{"formula": "W4GaTe4Se4", "sg": "F-43m, #216", "xc": "SevenNet-0 (machine-learned potential)", "cell volume per atom [Å³/atom]": 23.9}
{"formula": "ordered Ba0.5Sr0.5TlI3", "sg": "R3, #146", "xc": "PBEsol+D3", "remark": "doubtful: it relaxed to a cell whose proportions differ from the given one's by over 8%", "directionally averaged hole effective mass (harmonic mean) [mₑ]": 1.244}